Simulation summary

Crystal & Symmetry & Case & Method & Result \\
\hline
AgP$_2$Se$_6$V & C2 & - & r²SCAN+rVV10 & mean binding energy of the Ag 0.65 eV per atom; swelling with the Ag, against the emptied crystal 5.0 %; energy above rivals with all the Ag removed 8 meV per atom; energy above rivals once emptied of Ag 8 meV per atom; mean binding energy of Ag 0.65 eV \\
AgTi2VSe6 & P312 & element: Ag & r²SCAN+rVV10 & mean binding energy of the Ag 0.01 eV per atom; swelling with the Ag, against the emptied crystal 12.4 %; energy above rivals with all the Ag removed 13 meV per atom; mean binding energy of Ag 0.01 eV; energy above rivals once emptied of Ag 13 meV per atom \\